Relaxed structures from a DFT study of Si on Ti's site in a stack of monoclinic HfO2(010) between TiN(001) electrodes with 7.5 more O per nm²

They can include metastable forms and reference structures, such as a clean host or a free molecule. Learned potentials proposed many of the starting structures, and made any amorphous part.

A periodic cell (Hf56N60O128SiTi59), relaxed in r2SCAN:
304
Lattice="10.59 0 0 3.6134 10.0883 0 0.1705 -0.6816 30.7804" pbc="T T T"
Ti 1.567 4.244 0.028
Ti 3.871 5.974 0.046
Ti 12.735 8.482 0.044
N 8.287 7.229 0.15
Ti 3.277 1.719 0.163
N 10.083 4.835 0.219
N 5.946 5.48 0.237
N 9.564 0.375 0.342
N 1.211 2.167 0.321
N 7.568 3.09 0.338
N 3.578 3.853 0.301
N 12.42 6.374 0.265
N 4.246 7.977 0.339
N 10.699 8.884 0.263
N 6.567 9.704 0.345
N 5.295 1.428 0.353
Ti 10.011 4.724 2.138
Ti 8.315 7.223 2.087
Ti 7.689 3.013 2.248
Ti 9.445 0.492 2.294
N 7.383 0.91 2.263
Ti 5.338 1.331 2.33
N 3.256 1.746 2.346
Ti 1.156 2.183 2.322
N 12.084 4.28 2.282
N 8.009 5.144 2.302
Ti 5.969 5.532 2.262
N 3.892 5.946 2.306
Ti 12.398 6.376 2.334
N 12.737 8.467 2.334
Ti 10.65 8.901 2.27
Ti 6.588 9.688 2.326
N 0.912 0.05 2.361
N 9.727 2.614 2.396
N 5.625 3.446 2.385
Ti 3.602 3.855 2.362
N 10.336 6.803 2.394
N 6.282 7.608 2.356
Ti 4.224 8.041 2.354
N 8.629 9.297 2.361
Ti 12.063 4.302 4.444
Ti 0.883 0.064 4.48
N 9.424 0.492 4.463
Ti 7.38 0.902 4.483
N 5.324 1.32 4.471
Ti 3.264 1.754 4.45
N 1.195 2.179 4.459
Ti 9.721 2.638 4.473
N 7.688 3.027 4.489
Ti 5.658 3.431 4.484
N 3.567 3.856 4.471
N 10.042 4.708 4.462
Ti 8.018 5.124 4.494
N 5.965 5.522 4.465
Ti 3.889 5.949 4.47
N 12.403 6.383 4.488
Ti 10.336 6.795 4.479
N 8.317 7.207 4.481
Ti 6.316 7.608 4.468
N 4.208 8.046 4.476
Ti 12.697 8.459 4.463
N 10.675 8.879 4.477
Ti 8.652 9.27 4.481
N 6.573 9.729 4.47
N 6.256 7.626 6.485
N 0.899 0.081 6.586
Ti 9.415 0.449 6.602
Ti 5.308 1.321 6.616
N 3.25 1.758 6.573
Ti 1.177 2.243 6.579
N 9.736 2.617 6.587
N 5.634 3.409 6.598
Ti 3.542 3.842 6.597
N 12.081 4.306 6.568
N 8.016 5.13 6.599
N 3.905 5.947 6.649
Ti 4.235 8.037 6.605
N 12.745 8.475 6.591
N 8.61 9.292 6.584
Ti 6.591 9.757 6.567
N 7.372 0.895 6.679
Ti 7.728 2.996 6.661
Ti 5.958 5.495 6.658
Ti 12.433 6.391 6.654
N 10.323 6.783 6.701
Ti 10.65 8.862 6.722
Ti 10.046 4.742 6.865
Ti 8.224 7.246 6.923
N 9.457 0.401 8.598
N 5.233 1.365 8.59
N 1.219 2.183 8.598
N 3.55 3.884 8.619
N 5.929 5.337 8.643
N 4.474 8.012 8.642
N 6.55 9.766 8.65
N 7.678 3.008 8.696
N 12.536 6.54 8.695
N 10.676 8.8 8.667
Ti 0.846 0.225 8.776
N 10.085 4.7 8.777
N 7.741 7.371 8.766
Ti 5.615 3.355 8.923
Ti 4.008 5.881 8.884
Ti 7.422 0.864 9.028
Ti 3.265 1.761 9.233
Si 6.177 8.115 9.184
Ti 12.767 8.484 9.303
Ti 10.672 6.724 9.358
Ti 9.591 2.619 9.481
Ti 1.584 3.96 9.485
Ti 8.565 9.607 9.496
Ti 7.897 5.077 9.586
O 1.01 0.398 10.541
O 6.402 0.365 10.529
O 8.616 1.289 10.622
O 2.718 3.003 10.708
O 5.556 3.279 10.709
O 3.809 0.786 10.762
O 10.852 3.099 10.81
O 11.851 5.405 10.836
O 3.921 5.858 10.834
O 9.28 6.185 10.787
O 11.366 7.867 10.85
O 6.046 8.031 10.842
O 8.556 3.742 10.97
O 6.855 5.577 11.047
O 13.673 8.418 11.003
O 8.565 8.591 11.116
Hf 10.224 4.742 11.925
Hf 5.162 4.762 12.01
Hf 4.787 9.165 11.985
Hf 12.893 6.805 12.101
Hf 10.258 9.171 12.067
Hf 7.609 7.081 12.195
Hf 3.084 1.89 12.36
Hf 8.344 2.096 12.407
O 1.544 0.767 13.075
O 6.861 0.843 13.085
O 11.383 5.871 13.243
O 4.477 3.237 13.29
O 6.122 5.965 13.321
O 9.773 3.298 13.408
O 3.499 5.655 13.421
O 8.765 5.734 13.429
O 3.681 8.191 13.445
O 11.683 8.345 13.413
O 6.365 8.421 13.401
O 1.898 3.201 13.514
O 7.107 3.337 13.494
O 9.044 8.262 13.51
O 9.462 0.803 13.586
O 4.188 0.771 13.685
Hf 11.068 1.947 14.416
Hf 5.752 1.952 14.438
Hf 10.286 6.96 14.535
Hf 4.949 6.992 14.559
Hf 3.096 4.172 14.879
Hf 8.39 4.221 14.905
Hf 7.627 9.247 14.913
Hf 12.914 9.256 14.871
O 0.415 0.222 15.569
O 5.714 0.237 15.612
O 4.752 5.289 15.664
O 10.046 5.295 15.673
O 1.675 2.82 16
O 4.329 2.814 15.958
O 6.98 2.838 15.985
O 9.622 2.824 15.979
O 3.514 7.876 16.04
O 6.175 7.892 15.97
O 11.481 7.893 15.963
O 8.824 7.86 16.056
O 8.355 0.25 16.327
O 2.128 5.324 16.251
O 7.425 5.339 16.284
O 3.054 0.244 16.354
Hf 5.764 4.22 17.054
Hf 11.058 4.205 17.053
Hf 4.941 9.279 17.061
Hf 10.249 9.269 17.062
Hf 3.072 1.957 17.483
Hf 8.371 1.955 17.48
Hf 7.544 7.005 17.509
Hf 12.834 6.99 17.494
O 1.355 0.902 18.17
O 6.661 0.896 18.179
O 5.837 5.93 18.204
O 11.135 5.926 18.195
O 4.501 3.336 18.508
O 9.794 3.335 18.518
O 3.68 8.386 18.55
O 1.855 3.35 18.61
O 7.151 3.35 18.606
O 6.328 8.392 18.6
O 8.978 8.393 18.556
O 11.629 8.381 18.601
O 3.19 5.922 18.93
O 8.485 5.927 18.937
O 3.998 0.898 18.965
O 9.296 0.889 18.958
Hf 5.723 1.954 19.642
Hf 11.012 1.953 19.645
Hf 4.896 7.002 19.645
Hf 10.195 6.999 19.646
Hf 3.127 4.216 20.08
Hf 8.419 4.215 20.081
Hf 7.6 9.263 20.08
Hf 12.894 9.259 20.084
O 0.415 0.228 20.758
O 5.706 0.237 20.766
O 4.833 5.293 20.791
O 10.131 5.287 20.786
O 1.696 2.824 21.123
O 6.987 2.83 21.126
O 6.168 7.867 21.113
O 11.463 7.865 21.121
O 4.343 2.829 21.172
O 9.635 2.821 21.167
O 3.524 7.879 21.218
O 8.82 7.878 21.199
O 2.187 5.286 21.521
O 7.475 5.29 21.521
O 3.055 0.226 21.554
O 8.348 0.228 21.552
Hf 5.779 4.223 22.227
Hf 11.071 4.209 22.218
Hf 4.952 9.257 22.247
Hf 10.244 9.262 22.247
Hf 3.078 1.942 22.659
Hf 8.366 1.939 22.669
Hf 7.555 7.014 22.665
Hf 12.85 6.997 22.676
O 1.352 0.882 23.37
O 6.644 0.881 23.392
O 11.196 5.876 23.441
O 5.897 5.892 23.465
O 4.504 3.346 23.681
O 9.793 3.342 23.665
O 6.348 8.396 23.726
O 8.991 8.395 23.734
O 1.843 3.317 23.757
O 7.13 3.318 23.761
O 3.697 8.395 23.776
O 11.638 8.379 23.751
O 8.584 5.916 24.018
O 3.998 0.91 24.145
O 9.278 0.885 24.138
O 3.275 5.921 24.055
Hf 10.985 1.955 24.824
Hf 4.927 7.025 24.843
Hf 10.224 6.998 24.813
Hf 5.692 1.965 24.855
Hf 3.068 4.22 25.168
Hf 8.34 4.257 25.167
Hf 7.555 9.291 25.299
Hf 12.87 9.261 25.313
O 10.849 0.328 26.046
O 5.575 0.312 26.109
O 9.549 2.945 26.219
O 11.51 7.874 26.246
O 6.156 7.993 26.209
O 1.633 2.795 26.33
O 6.906 2.873 26.328
O 4.31 3.002 26.276
O 4.509 5.545 26.289
O 9.832 5.487 26.259
O 8.84 7.932 26.297
O 12.476 5.249 26.399
O 7.206 5.341 26.405
O 3.559 7.966 26.453
O 8.16 0.278 26.688
O 2.896 0.372 26.663
Hf 10.267 9.111 27.332
Hf 5.005 9.279 27.353
Hf 10.987 4.156 27.519
Hf 5.709 4.409 27.593
Hf 8.314 2.069 27.67
Hf 2.811 6.46 27.729
Hf 8.298 6.506 27.742
Hf 3.171 2.112 27.79
O 10.028 2.622 28.611
O 11.662 5.697 28.646
O 4.924 2.811 28.716
O 6.597 5.918 28.715
O 9.95 7.486 28.743
O 9.239 5.038 28.849
O 0.607 0.288 28.941
O 1.925 3.288 28.91
O 7.255 3.398 28.911
O 4.039 5.349 28.896
O 7.668 8.132 28.901
O 12.988 7.922 29.046
O 5.241 8.169 29.045
O 6.311 -0.165 29.116
O 3.292 0.749 29.194
O 8.516 0.794 29.234
Ti 10.231 1.391 30.032
Ti 10.573 6.122 30.138
Ti 8.881 8.605 30.213
Ti 6.415 7.069 30.254
Ti 8.191 4.336 30.418
Ti 5.756 2.825 30.467
Ti 4.797 9.272 30.557
Ti 7.47 0.298 30.699

A periodic cell (Hf56N60O128SiTi59), relaxed in r2SCAN:
304
Lattice="10.59 0 0 3.6134 10.0883 0 0.1705 -0.6816 30.7804" pbc="T T T"
Ti 1.605 4.247 0.023
Ti 3.919 5.978 0.049
Ti 12.784 8.495 0.032
N 8.325 7.242 0.143
Ti 3.321 1.737 0.156
N 10.129 4.832 0.203
N 5.985 5.487 0.23
N 10.74 8.895 0.246
N 9.607 0.382 0.331
N 5.336 1.445 0.345
N 1.254 2.178 0.314
N 7.62 3.096 0.318
N 3.621 3.86 0.289
N 12.466 6.386 0.256
N 4.292 7.989 0.331
N 6.613 9.713 0.341
Ti 10.06 4.73 2.123
Ti 8.363 7.23 2.091
N 7.424 0.922 2.241
Ti 7.732 3.022 2.221
Ti 9.492 0.506 2.292
Ti 5.38 1.341 2.319
N 3.302 1.752 2.341
Ti 1.21 2.186 2.316
N 12.133 4.293 2.265
N 8.055 5.149 2.277
Ti 6.013 5.542 2.254
N 3.937 5.958 2.295
Ti 12.446 6.385 2.299
Ti 4.27 8.048 2.347
N 12.784 8.474 2.316
Ti 10.7 8.909 2.259
N 8.672 9.308 2.35
Ti 6.633 9.689 2.311
N 0.961 0.059 2.354
N 9.773 2.625 2.37
N 5.671 3.457 2.375
Ti 3.646 3.874 2.354
N 10.39 6.809 2.358
N 6.33 7.618 2.35
N 9.47 0.505 4.425
N 1.246 2.193 4.439
Ti 9.766 2.658 4.444
Ti 12.125 4.307 4.424
N 10.094 4.717 4.438
N 8.369 7.21 4.445
Ti 12.753 8.464 4.443
N 10.723 8.891 4.446
Ti 0.945 0.071 4.481
Ti 7.415 0.924 4.452
N 5.364 1.334 4.457
Ti 3.32 1.758 4.451
N 7.729 3.043 4.464
Ti 5.692 3.454 4.472
N 3.619 3.863 4.463
Ti 8.061 5.135 4.465
N 6.01 5.535 4.461
Ti 3.941 5.964 4.457
N 12.456 6.396 4.465
Ti 10.39 6.793 4.452
Ti 6.35 7.616 4.46
N 4.258 8.06 4.476
Ti 8.695 9.271 4.459
N 6.624 9.729 4.479
Ti 9.404 0.528 6.49
N 3.299 1.765 6.543
Ti 1.252 2.277 6.52
N 9.78 2.647 6.54
N 6.342 7.615 6.53
N 0.93 0.119 6.568
N 7.396 0.932 6.637
Ti 5.341 1.336 6.597
Ti 7.757 3.024 6.636
N 5.675 3.428 6.588
Ti 3.602 3.883 6.592
N 12.138 4.33 6.557
N 8.079 5.12 6.559
N 10.42 6.778 6.585
Ti 4.252 8.043 6.602
N 12.783 8.503 6.551
Ti 10.727 8.894 6.644
N 8.674 9.284 6.595
Ti 6.68 9.661 6.605
Ti 6.022 5.566 6.653
N 3.953 5.978 6.654
Ti 12.46 6.404 6.684
Ti 10.116 4.694 6.818
Ti 8.378 7.183 6.858
Ti 0.685 0.396 8.526
N 9.433 0.546 8.566
N 5.265 1.354 8.582
N 1.27 2.203 8.609
N 3.596 3.934 8.613
N 5.989 5.392 8.643
N 10.727 8.871 8.612
N 6.708 9.636 8.648
N 7.694 3.041 8.682
N 12.506 6.574 8.685
N 8.55 7.085 8.722
N 4.29 8.122 8.656
N 10.125 4.671 8.787
Ti 5.664 3.378 8.906
Ti 4.085 5.882 8.877
Ti 7.413 0.915 9.019
Ti 3.376 1.687 9.305
Ti 12.715 8.4 9.311
Ti 8.738 9.375 9.3
Ti 10.413 6.719 9.354
Ti 9.585 2.682 9.508
Ti 1.655 3.986 9.492
Ti 7.948 5.132 9.54
Si 5.627 8.7 9.597
O 1.235 -0.043 10.332
O 6.369 0.278 10.465
O 8.559 1.266 10.628
O 2.773 3.053 10.71
O 5.58 3.271 10.697
O 3.765 0.822 10.846
O 10.879 3.02 10.834
O 3.941 5.864 10.825
O 11.308 7.822 10.808
O 11.918 5.31 10.911
O 9.312 6.134 10.922
O 8.589 3.722 10.988
O 6.876 5.551 11.036
O 5.955 7.944 10.984
O 8.509 8.528 11.008
O 13.608 8.413 11.069
Hf 10.273 4.659 11.967
Hf 5.166 4.754 11.991
Hf 10.187 9.146 12.032
Hf 12.85 6.761 12.092
Hf 7.588 7.04 12.191
Hf 4.693 9.157 12.166
Hf 3.038 1.948 12.377
Hf 8.276 2.085 12.403
O 1.392 0.862 12.938
O 6.745 0.85 13.024
O 4.442 3.248 13.294
O 11.347 5.876 13.277
O 6.086 5.989 13.312
O 9.714 3.271 13.437
O 3.469 5.64 13.428
O 11.585 8.364 13.417
O 1.822 3.231 13.539
O 7.057 3.335 13.504
O 8.716 5.727 13.483
O 3.582 8.149 13.517
O 8.948 8.265 13.476
O 6.248 8.46 13.461
O 9.372 0.789 13.612
O 4.056 0.806 13.757
Hf 5.697 1.943 14.443
Hf 10.997 1.954 14.451
Hf 10.213 6.963 14.534
Hf 4.9 6.961 14.595
Hf 3.054 4.172 14.895
Hf 8.346 4.215 14.92
Hf 7.57 9.244 14.935
Hf 12.839 9.235 14.887
O 0.397 0.19 15.53
O 5.69 0.214 15.591
O 4.719 5.271 15.681
O 10.013 5.286 15.686
O 1.632 2.807 16.013
O 4.286 2.806 15.971
O 6.936 2.821 15.991
O 9.585 2.807 15.993
O 6.132 7.872 15.995
O 11.432 7.878 15.97
O 3.471 7.868 16.071
O 8.778 7.853 16.058
O 7.386 5.325 16.304
O 12.689 5.313 16.274
O 3.023 0.224 16.392
O 8.326 0.235 16.358
Hf 5.73 4.202 17.075
Hf 11.021 4.203 17.069
Hf 4.896 9.268 17.075
Hf 10.207 9.259 17.072
Hf 8.329 1.947 17.497
Hf 3.03 1.951 17.497
Hf 7.502 6.996 17.523
Hf 12.793 6.985 17.514
O 1.297 0.901 18.165
O 6.609 0.892 18.177
O 5.799 5.919 18.217
O 11.096 5.919 18.211
O 4.462 3.328 18.52
O 9.754 3.331 18.527
O 1.818 3.344 18.621
O 7.113 3.343 18.616
O 3.64 8.383 18.568
O 6.285 8.386 18.611
O 8.936 8.387 18.56
O 11.587 8.379 18.609
O 3.154 5.918 18.942
O 8.448 5.921 18.948
O 3.951 0.896 18.984
O 9.25 0.888 18.976
Hf 5.684 1.947 19.658
Hf 10.974 1.95 19.658
Hf 4.86 6.996 19.659
Hf 10.157 6.996 19.659
Hf 3.094 4.209 20.091
Hf 8.386 4.21 20.092
Hf 7.564 9.255 20.089
Hf 12.86 9.253 20.094
O 0.384 0.224 20.764
O 5.675 0.229 20.77
O 4.801 5.288 20.802
O 10.098 5.283 20.796
O 1.666 2.819 21.13
O 6.956 2.826 21.131
O 6.137 7.862 21.121
O 11.433 7.861 21.126
O 4.314 2.824 21.179
O 9.606 2.817 21.173
O 3.495 7.876 21.226
O 8.789 7.874 21.204
O 7.446 5.288 21.527
O 12.747 5.283 21.525
O 3.026 0.221 21.562
O 8.318 0.225 21.559
Hf 5.753 4.221 22.236
Hf 11.045 4.207 22.225
Hf 4.924 9.255 22.255
Hf 10.217 9.26 22.255
Hf 3.054 1.936 22.668
Hf 8.341 1.936 22.677
Hf 7.53 7.01 22.675
Hf 12.826 6.992 22.684
O 1.329 0.879 23.377
O 6.62 0.879 23.398
O 11.175 5.872 23.446
O 5.877 5.889 23.472
O 4.484 3.342 23.685
O 9.772 3.34 23.669
O 6.324 8.395 23.73
O 8.966 8.393 23.737
O 11.615 8.378 23.749
O 1.823 3.316 23.759
O 7.11 3.318 23.765
O 3.674 8.394 23.779
O 8.566 5.914 24.02
O 3.978 0.909 24.149
O 9.259 0.885 24.138
O 3.258 5.918 24.054
Hf 10.967 1.958 24.832
Hf 4.908 7.028 24.848
Hf 10.205 6.999 24.816
Hf 5.675 1.967 24.865
Hf 3.052 4.216 25.17
Hf 8.325 4.254 25.172
Hf 7.534 9.29 25.305
Hf 12.851 9.261 25.313
O 5.549 0.316 26.116
O 10.822 0.333 26.051
O 9.542 2.948 26.221
O 11.492 7.881 26.239
O 6.137 7.997 26.211
O 1.626 2.797 26.327
O 6.902 2.874 26.328
O 4.302 3.003 26.274
O 4.498 5.544 26.29
O 9.824 5.488 26.26
O 8.826 7.932 26.295
O 7.201 5.347 26.407
O 12.468 5.256 26.396
O 3.545 7.964 26.446
O 8.141 0.284 26.68
O 2.874 0.372 26.664
Hf 10.254 9.116 27.328
Hf 4.982 9.284 27.354
Hf 10.987 4.162 27.524
Hf 5.71 4.419 27.599
Hf 8.316 2.068 27.674
Hf 2.824 6.449 27.729
Hf 8.309 6.504 27.744
Hf 3.176 2.108 27.789
O 10.034 2.626 28.607
O 11.679 5.7 28.648
O 4.942 2.807 28.703
O 6.608 5.931 28.714
O 9.969 7.489 28.737
O 9.256 5.042 28.848
O 0.639 0.321 28.944
O 1.941 3.294 28.901
O 7.265 3.408 28.908
O 4.064 5.348 28.891
O 7.693 8.138 28.897
O 13.031 7.926 29.032
O 5.271 8.196 29.044
O 6.334 -0.158 29.112
O 3.331 0.749 29.192
O 8.549 0.784 29.224
Ti 10.248 1.416 30.047
Ti 10.598 6.139 30.141
Ti 6.446 7.087 30.249
Ti 8.905 8.608 30.215
Ti 5.793 2.827 30.45
Ti 8.221 4.342 30.421
Ti 4.836 9.303 30.553
Ti 7.503 0.29 30.689

A periodic cell (Hf56N60O128SiTi59), relaxed in r2SCAN:
304
Lattice="10.59 0 0 3.6134 10.0883 0 0.1705 -0.6816 30.7804" pbc="T T T"
Ti 1.604 4.269 0.022
Ti 12.79 8.505 0.031
Ti 3.916 5.992 0.055
N 8.33 7.259 0.148
Ti 3.326 1.758 0.158
N 10.131 4.859 0.215
N 5.993 5.499 0.237
N 9.61 0.398 0.337
N 1.253 2.194 0.316
N 7.631 3.11 0.33
N 3.622 3.878 0.294
N 12.465 6.404 0.264
N 4.289 8.005 0.332
N 10.742 8.913 0.259
N 6.621 9.729 0.339
N 5.344 1.46 0.351
Ti 10.059 4.753 2.133
Ti 8.367 7.253 2.083
Ti 7.74 3.043 2.241
N 0.967 0.076 2.348
Ti 9.492 0.517 2.295
N 7.433 0.936 2.266
Ti 5.396 1.369 2.326
N 3.308 1.774 2.341
Ti 1.204 2.211 2.316
N 12.132 4.309 2.273
N 8.059 5.171 2.294
Ti 6.023 5.553 2.267
N 3.942 5.975 2.295
Ti 12.442 6.409 2.331
N 6.334 7.645 2.346
Ti 4.276 8.073 2.343
N 12.786 8.495 2.335
Ti 10.704 8.929 2.26
Ti 6.641 9.718 2.308
N 9.777 2.642 2.391
N 5.68 3.471 2.379
Ti 3.657 3.886 2.355
N 10.387 6.834 2.389
N 8.683 9.329 2.358
Ti 3.329 1.79 4.443
N 1.246 2.211 4.448
Ti 12.1 4.319 4.433
Ti 0.944 0.107 4.469
N 9.481 0.522 4.462
Ti 7.434 0.92 4.488
N 5.38 1.351 4.473
Ti 9.758 2.657 4.47
N 7.74 3.056 4.492
Ti 5.722 3.469 4.489
N 3.619 3.888 4.452
N 10.09 4.737 4.455
Ti 8.081 5.16 4.496
N 6.018 5.557 4.457
Ti 3.935 5.974 4.45
N 12.453 6.413 4.472
Ti 10.383 6.84 4.481
N 8.371 7.242 4.466
Ti 6.372 7.632 4.452
N 4.265 8.077 4.459
Ti 12.761 8.502 4.469
N 10.734 8.908 4.486
Ti 8.704 9.302 4.476
N 6.632 9.767 4.46
N 3.303 1.823 6.525
Ti 3.608 3.88 6.549
N 6.318 7.674 6.471
N 0.967 0.109 6.569
Ti 9.486 0.503 6.61
Ti 5.379 1.343 6.64
Ti 1.229 2.295 6.557
N 9.787 2.647 6.579
N 5.691 3.472 6.627
N 12.122 4.335 6.552
N 8.055 5.177 6.592
Ti 6.012 5.566 6.592
N 3.941 5.975 6.607
Ti 12.471 6.384 6.594
Ti 4.298 8.054 6.581
N 12.837 8.486 6.615
N 8.691 9.328 6.564
Ti 6.644 9.802 6.6
N 7.431 0.914 6.698
Ti 7.772 3.025 6.674
N 10.371 6.807 6.683
Ti 10.739 8.875 6.751
Ti 10.071 4.772 6.875
Ti 8.281 7.328 6.945
N 2.981 -0.04 8.554
N 9.551 0.469 8.594
N 5.276 1.438 8.592
N 1.243 2.232 8.601
N 3.585 3.917 8.593
N 4.517 7.984 8.604
Ti 1.047 0.243 8.744
N 7.735 3.013 8.706
N 5.966 5.617 8.709
N 12.548 6.434 8.706
N 11.001 8.744 8.658
N 10.107 4.667 8.798
N 7.797 7.62 8.767
Ti 5.665 3.408 8.871
Ti 3.872 5.848 8.878
Ti 7.442 0.812 9.044
Ti 12.998 8.507 9.046
Ti 3.293 1.926 9.187
Si 6.109 7.348 9.198
Ti 10.763 6.752 9.444
Ti 9.71 2.507 9.459
Ti 1.57 4.027 9.472
Ti 8.246 9.641 9.613
Ti 8.05 4.893 9.722
O 6.353 0.194 10.425
O 1.069 0.371 10.531
O 8.57 1.251 10.617
O 2.754 3.078 10.724
O 5.559 3.291 10.654
O 3.757 0.805 10.771
O 10.875 3.068 10.824
O 3.868 5.853 10.825
O 9.254 6.1 10.8
O 5.97 7.806 10.809
O 11.837 5.398 10.884
O 13.592 8.415 10.876
O 8.585 3.666 11.029
O 11.167 7.751 11.044
O 6.875 5.461 11.099
O 8.401 8.58 11.194
Hf 4.757 9.083 11.904
Hf 5.095 4.728 11.985
Hf 10.24 4.705 11.991
Hf 12.814 6.85 12.111
Hf 10.135 9.137 12.086
Hf 7.549 6.998 12.238
Hf 2.969 1.873 12.348
Hf 8.3 2.039 12.426
O 6.765 0.839 13.032
O 1.448 0.708 13.054
O 4.412 3.212 13.265
O 11.362 5.845 13.303
O 6.052 5.912 13.329
O 9.734 3.249 13.43
O 3.432 5.646 13.421
O 8.739 5.675 13.445
O 3.601 8.176 13.378
O 6.287 8.38 13.374
O 1.821 3.174 13.512
O 7.071 3.293 13.503
O 8.957 8.2 13.544
O 11.595 8.349 13.465
O 9.375 0.775 13.626
O 4.097 0.757 13.681
Hf 5.679 1.934 14.426
Hf 11.017 1.895 14.427
Hf 4.869 6.973 14.534
Hf 10.23 6.935 14.567
Hf 3.035 4.163 14.868
Hf 8.343 4.176 14.92
Hf 7.558 9.223 14.901
Hf 12.845 9.226 14.892
O 0.363 0.182 15.576
O 5.661 0.208 15.585
O 4.694 5.272 15.656
O 9.986 5.267 15.701
O 4.271 2.798 15.944
O 1.622 2.793 15.998
O 6.919 2.809 15.987
O 9.571 2.788 15.994
O 3.455 7.84 16.02
O 6.116 7.867 15.95
O 11.421 7.863 15.995
O 8.766 7.846 16.071
O 8.297 0.224 16.338
O 7.372 5.313 16.281
O 12.667 5.297 16.258
O 3.009 0.218 16.359
Hf 5.709 4.204 17.043
Hf 11.012 4.177 17.062
Hf 4.898 9.25 17.062
Hf 10.186 9.254 17.065
Hf 3.024 1.936 17.479
Hf 8.317 1.933 17.489
Hf 7.493 6.979 17.508
Hf 12.783 6.965 17.5
O 1.307 0.879 18.167
O 6.603 0.879 18.177
O 5.786 5.91 18.2
O 11.095 5.899 18.209
O 4.453 3.318 18.501
O 9.748 3.316 18.527
O 3.632 8.363 18.541
O 1.811 3.326 18.611
O 7.104 3.333 18.608
O 6.283 8.37 18.597
O 8.931 8.376 18.563
O 11.58 8.364 18.607
O 3.148 5.903 18.934
O 8.442 5.909 18.935
O 3.951 0.883 18.966
O 9.25 0.87 18.961
Hf 5.676 1.944 19.645
Hf 10.971 1.934 19.647
Hf 4.854 6.985 19.646
Hf 10.153 6.986 19.65
Hf 3.087 4.198 20.079
Hf 8.379 4.198 20.081
Hf 7.56 9.247 20.078
Hf 12.851 9.241 20.084
O 0.377 0.211 20.756
O 5.666 0.225 20.766
O 4.796 5.277 20.791
O 10.089 5.274 20.791
O 1.658 2.811 21.123
O 6.949 2.819 21.127
O 6.131 7.855 21.111
O 11.425 7.852 21.123
O 4.307 2.816 21.17
O 9.6 2.807 21.168
O 3.488 7.865 21.214
O 8.784 7.867 21.201
O 7.44 5.281 21.521
O 12.743 5.274 21.519
O 3.02 0.214 21.555
O 8.312 0.218 21.551
Hf 5.748 4.215 22.227
Hf 11.039 4.201 22.217
Hf 4.919 9.249 22.245
Hf 10.21 9.256 22.246
Hf 3.048 1.929 22.661
Hf 8.335 1.93 22.67
Hf 7.525 7.004 22.668
Hf 12.819 6.985 22.676
O 1.323 0.873 23.371
O 6.615 0.874 23.394
O 11.17 5.867 23.442
O 5.871 5.884 23.467
O 4.479 3.338 23.679
O 9.767 3.337 23.666
O 6.32 8.39 23.725
O 8.962 8.391 23.735
O 11.611 8.373 23.746
O 1.819 3.31 23.756
O 7.106 3.314 23.763
O 3.668 8.39 23.772
O 8.561 5.912 24.019
O 3.973 0.906 24.147
O 9.255 0.882 24.135
O 3.254 5.915 24.052
Hf 10.964 1.955 24.826
Hf 4.904 7.027 24.841
Hf 10.202 6.999 24.811
Hf 5.672 1.966 24.86
Hf 3.048 4.213 25.164
Hf 8.321 4.252 25.168
Hf 7.532 9.288 25.3
Hf 12.848 9.259 25.308
O 10.821 0.331 26.046
O 5.548 0.316 26.112
O 9.539 2.948 26.22
O 11.488 7.883 26.237
O 6.132 7.997 26.206
O 1.621 2.797 26.327
O 6.898 2.875 26.328
O 4.298 3.002 26.271
O 4.497 5.545 26.289
O 9.824 5.489 26.26
O 8.824 7.932 26.294
O 7.204 5.347 26.411
O 12.469 5.255 26.396
O 3.541 7.964 26.445
O 8.142 0.286 26.682
O 2.875 0.372 26.668
Hf 10.252 9.12 27.326
Hf 4.98 9.284 27.35
Hf 10.986 4.167 27.52
Hf 5.708 4.428 27.6
Hf 8.313 2.073 27.672
Hf 2.823 6.451 27.727
Hf 8.31 6.507 27.745
Hf 3.175 2.112 27.787
O 10.03 2.638 28.61
O 11.68 5.703 28.649
O 4.939 2.82 28.705
O 6.609 5.939 28.716
O 9.972 7.497 28.74
O 0.645 0.329 28.941
O 1.942 3.3 28.904
O 7.264 3.411 28.914
O 9.256 5.05 28.854
O 4.065 5.36 28.895
O 7.698 8.145 28.899
O 13.029 7.932 29.035
O 5.277 8.207 29.047
O 6.338 -0.149 29.113
O 3.34 0.762 29.196
O 8.552 0.793 29.226
Ti 10.254 1.423 30.041
Ti 10.602 6.149 30.14
Ti 8.905 8.626 30.215
Ti 6.449 7.097 30.253
Ti 8.22 4.347 30.426
Ti 5.797 2.843 30.452
Ti 4.844 9.317 30.555
Ti 7.509 0.307 30.691
